As₄Co₃La₂Rh (space group P4̄m2), La-site Sc (Sc_{La}), 25% Sc doping
functional: DFT (PBEsol)
density of states within about 0.4 eV of the Fermi energy: 0.598 states/eV per atom
near-EF spin polarization: 5.84 %
net spin magnetization integrated over the cell: 1.299 Bohr magnetons
largest single-site spin moment (m_max): 0.632 Bohr magnetons

C₂N₂Nb₃Zr (space group P4/mmm), Zr-site Pb (Pb_{Zr}), site fraction 1/4
functional: r2SCAN meta-GGA
density of states within about 0.4 eV of the Fermi energy: 0.357 states/eV per atom

MoSi2-type PdTi₂, Ti-site Y (Y_{Ti}), site fraction 1/18
functional: OFR2
density of states within about 0.4 eV of the Fermi energy: 0.785 states/eV per atom

Bi₂Hf₃P₂Zr (space group P3m1), Bi-site Sb (Sb_{Bi}) (next to 6 Hf), 12.5% Sb doping
functional: HSE12s
density of states within about 0.4 eV of the Fermi energy: 0.234 states/eV per atom

Ag7Cu2 (space group C2/m), neutral Ag interstitial, 36-atom cell
functional: optB88-vdW
density of states within about 0.4 eV of the Fermi energy: 0.245 states/eV per atom

CoNi₂Si₄V₂ (space group P3m1)
functional: AM05
density of states within about 0.4 eV of the Fermi energy: 0.703 states/eV per atom
near-EF spin polarization: 12.93 %
largest single-site spin moment (m_max): 0.552 Bohr magnetons

Ag₃Au₁₂Pd (space group P4/mmm)
functional: r²SCAN+SOC
density of states within about 0.4 eV of the Fermi energy: 0.308 states/eV per atom

TiV2MoSi2 (space group Pm)
functional: r²SCAN+SOC
density of states within about 0.4 eV of the Fermi energy: 0.674 states/eV per atom

Ta2MoGa (space group P4/mmm), Al substituting for Ga, 1 in 8
functional: WC
density of states within about 0.4 eV of the Fermi energy: 0.604 states/eV per atom

B₂GaMg₂Rh₅ (space group P4/mbm)
functional: HSE06 hybrid DFT
density of states within about 0.4 eV of the Fermi energy: 0.215 states/eV per atom

GaIn₄Mg₂ (space group P1), In-site Zn (Zn_{In}) (site 8 of 8), site fraction 1/16
functional: HSE06 hybrid DFT
density of states within about 0.4 eV of the Fermi energy: 0.366 states/eV per atom

Al₂CN₅Ti₈ (space group P3̄m1)
functional: BEEF-vdW
density of states within about 0.4 eV of the Fermi energy: 0.357 states/eV per atom